First-principles data

Formula; Symmetry; Method; Remark; Formation energy [eV per atom]; measured
thallium tetrathiophosphate; Pnma; B3LYP; it relaxed far from the starting structure; -0.54; -
α-dibismuth trimolybdenum dodecaoxide; -; RPBE; it relaxed far from the starting structure; -1.68; -
monoclinic B2S3; P21/c; GGA-PBE; it relaxed far from the starting structure; -0.43; formation enthalpy -60.4 kcal/mol, or -0.524 eV/atom (298.15 K, crystalline)
CePt; Cmcm; revPBE+D3; -; -0.89; formation enthalpy -207.6 kJ/mol (298 K, high temperature calorimetry)
NaCl-type strontium sulfide; -; PBE+D3; -; -2.27; formation enthalpy -453 kJ/mol
Rb2CuVS4; Fddd; GGA-PBE; -; -1.05; -
neodymium ditelluride; P4/nmm; rVV10; -; -1.22; -
filled skutterudite CeFe4P12; -; GGA-PBEsol; -; -0.79; -